MS-B86bl run on LaSbTeY (No. 160), neutral vacancy on the yttrium sublattice, 28-atom cell finished: density of states N(E) averaged over approximately EF ± 0.4 eV = 0.343 states/eV per atom
r2SCAN run on Cu2O8Sr5 (No. 139), neutral vacancy on the strontium sublattice (site 1 of 2), 45-atom cell, from the pure elements finished: energy of formation = 6.86 eV
HISS run on Al2CaSe4, (100)-oriented film, about 7 Å thick (on the ordered crystal's own axes), with S for the outermost Se finished: valence band maximum below the vacuum level = 7.40 eV
r2SCAN run on TeZr (No. 187), iodine atom occupying a tellurium lattice site, 1 in 18 finished: cell length a = 3.809 Å, c = 3.868 Å, mean dopant-site bond length (CN = 6) = 2.959 Å, relative change in mean atomic volume = 0.169 %
PBEsol run on B6CLi (No. 38), beryllium atom occupying a lithium lattice site, 1 in 8 finished: energy of substitution = 2.28 eV
vdW-DF-cx run on AlInB6N6P2 (C2) (remark: doubtful: it includes the strain energy of another functional's geometry) finished: mixing energy relative to AlB3N3P and InB3N3P in the Imm2 structure = -11.09 meV/atom
HSE03 run on Pd2AuZn, (110) film, about 9 Å thick, with Cu for the outermost Au finished: density of states N(E) averaged over approximately EF ± 0.2 eV = 0.201 states/eV per atom
r2SCAN-L run on Cu3AgSb4 (Cm) finished: density of states N(E) averaged over approximately EF ± 0.4 eV = 0.428 states/eV per atom
PBEsol run on Mo2NbW (No. 123), neutral molybdenum on the niobium site, 32-atom cell finished: density of states N(E) averaged over approximately EF ± 0.4 eV = 0.491 states/eV per atom
GFN1-xTB (tight binding) run on Si8CGe7 (Cm), neutral O interstitial, 32-atom cell finished: density of states N(E) averaged over approximately EF ± 0.4 eV = 0.111 states/eV per atom
PBEsol+DMFT run on MnSbTe (No. 14), (001)-oriented surface, 5.9 Å film finished: maximum dynamically screened moment of a d shell in the paramagnetic state = 3.203 Bohr magnetons, largest instantaneous d-shell magnetic moment = 3.420 Bohr magnetons
r2SCAN run on In2Ga3AlSb6 (P-4m2) finished: formation energy from the elements = -0.22 eV atom⁻¹
r2SCAN+SOC run on BIr (No. 129), (100)-oriented surface, 4.3 Å film finished: surface energy γ = 2.45 J/m^2
HSE06 run on clinopyroxene MgGeO3 (C2/c), Cu substituting for Mg (site 1 of 2), 1 in 8 finished: cell length a = 9.615 Å, unit-cell edge length b = 8.897 Å, c = 5.185 Å, mean dopant-site bond length (CN = 6) = 2.097 Å, relative change in mean atomic volume = -0.196 %
r2SCAN run on AsNiPt5 (No. 47), germanium atom occupying an arsenic lattice site, 1 in 4 finished: density of states N(E) averaged over approximately EF ± 0.4 eV = 0.660 states/eV per atom, net spin magnetic moment per cell = 0.000 Bohr magnetons, maximum local spin moment = 1.361 Bohr magnetons
r2SCAN run on PdSi3Sr (No. 107), germanium atom occupying a silicon lattice site (5-fold site), 1 in 27 (remark: doubtful: the k-mesh, or the interpolation on it, may be too coarse) finished: c = 10.07 Å